First-principles data

NaYCd2Te4 (P-3m1, no. 164) / r2SCAN+rVV10 / formation energy from the elements -1.00 eV/atom
forsterite (Mg2SiO4) (Pnma, no. 62) / r²SCAN / formation energy from the elements -3.09 eV/atom; vs measured: formation enthalpy = -2174 kJ/mol (298 K)
MgTi2N3 (Immm, no. 71) / r²SCAN / formation energy from the elements -1.70 eV/atom
Dy12Pb3SnB4 (Im-3m) / r²SCAN / formation energy from the elements -0.56 eV/atom
Ca2HBr2F (P42/nmc) / r2SCAN+rVV10 / formation energy from the elements -2.44 eV/atom
BaCuVO4 (P2_1, no. 4) / r2SCAN+U / formation energy from the elements -2.39 eV/atom
LiBa4CeCd4P7 (R3m) / r²SCAN / formation energy from the elements -0.98 eV/atom
zinc-blende GeC (F-43m, no. 216) / r2SCAN+rVV10 / formation energy from the elements 0.34 eV/atom